| formula | space group | case | method | remark | result |
|---|---|---|---|---|---|
| Li2PdO2(010) surface | No. 71 | 7.6 Å film | PBE | - | E_surf 0.7 J/m^2 |
| Ge3Si | No. 156 | neutral Si antisite on the Ge site (Si_Ge) (site 6 of 6), 32-atom cell | HSE06@PBE | - | computed widest band gap in the vicinity of the Fermi level 0.874 eV; computed HOMO-LUMO gap 0.874 eV |
| In | No. 166 | neutral B interstitial defect (B_i), 27-atom cell, from the pure elements | r2SCAN | - | formation energy 2.0 eV |
| ScGe2NbO8 | I-4 | - | PBEsol | - | lattice parameter a 4.793 Å; lattice constant c 10.41 Å |
| Al3AsSb2 | No. 115 | neutral As-site vacancy (V_As), 24-atom cell | RPBE | doubtful | total spin moment ms of the cell 0.327 μ_B; maximum spin magnetic moment on a single atom 0.070 μ_B |
| InGaSb2(11-20) surface | No. 156 | 4.5 Å film | PBEsol | - | EA 3.8 eV |
| Cd2Hg3ZnTe6(010) surface | No. 8 | 13.5 Å film | WC | - | ionization potential (IP) 5.0 eV |
| CaLa2RuO6 | No. 148 | substitutional Fe on the Ru site (Fe_Ru), 1 in 4 | r2SCAN | - | lattice parameter a 5.907 Å; lattice constant c 13.43 Å; ⟨d⟩ from the doped site to its 6 NNs 1.917 Å; ΔV_atom/V_atom -1.465 % |
| MnZn | Pm-3m | (110) surface, 17.0 Å film | LDA | not the ground state | N(E) within ~0.2 eV of EF 0.771 states/eV per atom; near-EF spin polarization -61.59 %; maximum spin magnetic moment on a single atom 3.136 μ_B |
| ZrTaC2 | No. 166 | - | PET-OMat-S (machine-learned potential) | - | formation energy from the elements -0.8 eV/atom |
| NaLiTa2O6 | R3 | - | HSE06@PBE | - | computed bandgap energy 5.2 eV |
| KCrS2 | No. 166 | neutral Cr-site vacancy (V_Cr), 28-atom cell | PBE | - | total spin moment ms of the cell 15 μ_B; maximum spin magnetic moment on a single atom 2.658 μ_B |
| TaWS4 | - | sheet | PBE | - | lattice parameter a 3.277 Å; mean nearest-neighbor separation 2.436 Å; z_max − z_min of the atomic positions 3.137 Å; average nearest-neighbor distance around Ta (CN = 6) 2.466 Å; average nearest-neighbor distance around W (CN = 6) 2.433 Å |
| Hf3Nb2C5 | R-3m | Sc substituting for Hf (site 1 of 2), 11.1% Sc | PBEsol | - | N(E) within ~0.4 eV of EF 0.278 states/eV per atom |
| W2S3Se | No. 8 | 2D sheet, 1 layer | r2SCAN | doubtful: it includes the strain energy of another functional's geometry | formation energy from the elements -0.8 eV/atom |
| TiVO4 | No. 31 | - | PBE | - | mean atomic volume 11 A^3/atom |